{"formula": "HfCu₂", "sg": "P6/mmm, hexagonal", "xc": "r²SCAN", "volume per atom [Å3/atom]": 15}
{"formula": "K₂N₃Br", "sg": "P4/mbm, tetragonal", "xc": "optB88-vdW", "volume per atom [Å3/atom]": 21}
{"formula": "Sc2Se3", "sg": "Immm", "case": "+1% uniaxial strain along [010]", "xc": "LAK", "volume per atom [Å3/atom]": 26}
{"formula": "In₂AlAsSb₂", "sg": "I4̄m2, tetragonal", "case": "biaxial ε∥ = +4.5%, (001) plane", "xc": "PET-OMat-S (machine-learned potential)", "volume per atom [Å3/atom]": 33}
{"formula": "Ga3Al2P3Sb2", "sg": "Imm2", "case": "-3% biaxial strain in the (001) plane", "xc": "r²SCAN+D3(BJ)", "volume per atom [Å3/atom]": 22}
{"formula": "LaGeS", "sg": "P4/nmm, tetragonal", "xc": "PET-MAD-S 1.6 (machine-learned potential)", "volume per atom [Å3/atom]": 24}
{"formula": "CaCu₂S₂", "sg": "P3̄m1, trigonal", "xc": "PET-MAD-S 1.6 (machine-learned potential)", "volume per atom [Å3/atom]": 17}
{"formula": "Cu₂MgGeSe₄", "sg": "I4̄, tetragonal", "xc": "HSE06", "volume per atom [Å3/atom]": 23}